DFT results

rocksalt lanthanum bismuthide / r2SCAN / relative total energy of the zincblende (ZB) structure: 555 meV atom⁻¹